Computed values

| crystal | system | functional | remark | Fermi-referenced Mo 3d5/2 XPS binding energy calibrated to a single measured peak [eV] | EB(Mo 3d5/2) − EB(substrate Mo 3d5/2) [eV] |
|---|---|---|---|---|---|
| bare Mo(110) | surface Mo atom (bonded to 10 Mo, and to C of the adsorbate; 0.1 Å above the adsorbate-free surface's top heavy atom; one of 2 alike) beside intact adsorbed SiMe3(NHSiMe3), coverage 0.89 per nm² | RPBE ΔSCF on r2SCAN+rVV10 geometries | its lab check passed, but had no case like this | 227.71 | -0.19 |